At the r2SCAN+rVV10 level, ordered PdGa$_{0.5}$Al$_{0.5}$Os$_{2}$As$_{2}$Te$_{3}$ [P-1] shows a net spin moment of 0.00 μB per atom.

At the r²SCAN level, As$_{7}$Pt$_{2}$Rh$_{12}$ [R-3] shows a net spin moment of 0.00 μB per atom.

At the r2SCAN+rVV10 level, CuInAsO3I [P-1] shows a net spin moment of 0.00 μB per atom.

According to r²SCAN, Be$_{8}$Co$_{4}$Ta$_{3}$ [Fm-3m] has a net spin moment of 0.00 μB per atom.

At the r2SCAN+rVV10 level, BiNaTe$_{2}$ [Fd-3m] shows a net spin moment of 0.00 μB per atom.

According to r2SCAN+rVV10, ordered In$_{0.9}$Al$_{0.1}$Sb$_{0.2}$As$_{0.8}$ [P-4] has a net spin moment of 0.00 μB per atom.

According to r²SCAN, In$_{12}$Mg$_{5}$P$_{20}$Sb$_{4}$Si$_{5}$Tl$_{2}$ [I-42m] has a net spin moment of 0.00 μB per atom.

At the r2SCAN+D4 level, BiClMoO$_{4}$ [Pca2$_{1}$] shows a net spin moment of 0.00 μB per atom.

At the HSE06 level, Ra4Sr3O2(O2)5 [C2/c] shows a net spin moment of 0.00 μB per atom.

According to r²SCAN, CsPd2Se2 [I4/mmm] has a net spin moment of 0.00 μB per atom.

According to r2SCAN+rVV10, Bi$_{2}$C$_{4}$CsSe [P2/m] has a net spin moment of 0.00 μB per atom.

According to r²SCAN, Fe$_{6}$Sb$_{3}$Sn [P6$_{3}$/m] has a net spin moment of 1.63 μB per atom.

At the HSE06+D3 level, BTe [C2/m] shows a net spin moment of 0.00 μB per atom.

According to HSE06, ordered Mg$_{0.5}$Cd$_{0.25}$Zn$_{0.25}$O [I-42m] has a net spin moment of 0.00 μB per atom.

At the HSE06 level, Al$_{8}$O$_{28}$PV$_{7}$ [P1] (remark: the magnetic order is undecided) shows a net spin moment of 0.18 μB per atom.

According to r²SCAN, Co$_{3}$NiSi$_{4}$Y$_{2}$ [P-4m2] (remark: the magnetic order is undecided) has a net spin moment of 0.13 μB per atom.

At the r²SCAN level, O$_{6}$RhTa$_{2}$ [P4$_{2}$/mnm] shows a net spin moment of 0.00 μB per atom.

At the r²SCAN level, magnesium telluride (MgTe) [P4$_{2}$/mnm] shows a net spin moment of 0.00 μB per atom.

At the r²SCAN level, OSi$_{3}$Ti$_{3}$W$_{2}$ [P6$_{3}$/mcm] shows a net spin moment of 0.00 μB per atom.

According to PBEsol, Al$_{47}$PbSi$_{16}$ [I4/mmm] has a net spin moment of 0.00 μB per atom.

At the r²SCAN level, AlAuY$_{2}$ [Fm-3m] shows a net spin moment of 0.00 μB per atom.

According to HSEsol, KCuIn2O4 [P-3m1] has a net spin moment of 0.00 μB per atom.

At the r²SCAN level, lead molybdate (PbMoO$_{4}$) [I4$_{1}$/amd] shows a net spin moment of 0.00 μB per atom.

According to r2SCANh, RuBe2H6 [R-3] has a net spin moment of 0.00 μB per atom.